Computed values

[PBEsol] α-cristobalite SiO2(101) with a single-silanol density of 4.9 nm⁻², band of the antisymmetric Si-O stretch of O bonded to two Si (one mode per cell) at the reacting site after the step O-H* + SiMe2(NMe2)2 → O-SiMe2(NMe2)* + HNMe2, 1.6 nm² supercell (remark: not checked against measurements; the product may have lower forms): out-of-plane IR intensity per cell = 240 km/mol
[PBEsol] silicon (100)-(2×1) surface with one NH2 group and one hydrogen atom per dimer and the groups lined up on one side of the row, band of the antisymmetric Hf-Cl stretch of Cl bonded to Hf (mixed with the motion of the slab's own bonds; one mode per cell) at the reacting site after the step N-H* + HfCl4 → N-HfCl3* + HCl, 1.2 nm² supercell (remark: not checked against measurements; the product may have lower forms; less sure, as it couples to atoms that were held; rough, from few k-points): integrated IR absorption intensity per cell, summed over both in-plane polarisations = 150 km/mol